{"compound": "amorphous Ga-Zn oxide (Ga:Zn = 1:2)", "system": "Zn atom (bonded to 3 O; to 4 O without the defect; 2.67 Å from the defect) at interstitial H (charge -1; as H on metal; nearest metals Zn at 1.7 Å, Ga at 1.7 Å, Zn at 2.7 Å, Zn at 3.0 Å and Zn at 3.1 Å)", "method": "HSE06 on r²SCAN geometries", "remark": "such values missed their lab check; a learned potential made the glass; usually not the lowest form at this charge", "⁶⁷Zn C_Q [MHz]": 51.5}
{"compound": "amorphous oxide of In and Zn in the atomic ratio 1:5", "system": "Zn atom (bonded to 3 O; to 4 O without the defect; 1.67 Å from the defect) at an O vacancy (charge 0; the missing O was bonded to 2 In and 2 Zn; nearest metals Zn at 1.7 Å, In at 1.9 Å, In at 2.3 Å, Zn at 2.3 Å and Zn at 2.9 Å)", "method": "r2SCAN", "remark": "such values missed their lab check; a learned potential made the glass; it may ionize in a larger cell", "⁶⁷Zn C_Q [MHz]": -15.6, "asymmetry parameter of the nuclear quadrupole interaction": 0.34}
{"compound": "amorphous oxide of Ga and Zn in the atomic ratio 1:5", "system": "Zn atom (bonded to 4 O at 1.93 to 2.12 Å), sample 6, generated by quenching, no defect introduced", "method": "r²SCAN with semicore states", "remark": "such values missed their lab check; a learned potential made the glass", "⁶⁷Zn C_Q [MHz]": 24.9}
{"compound": "amorphous oxide of In and Zn in the atomic ratio 1:2", "system": "Zn atom (bonded to 5 O; to 4 O without the defect; 3.74 Å from the defect) at interstitial H (charge -1; as H on metal; nearest metals Zn at 1.8 Å, In at 2.0 Å, In at 2.1 Å, Zn at 2.9 Å and Zn at 2.9 Å)", "method": "HSE06 on r²SCAN geometries", "remark": "such values missed their lab check; a learned potential made the glass; usually not the lowest form at this charge; includes a lasting rearrangement of the glass", "⁶⁷Zn C_Q [MHz]": -14.0}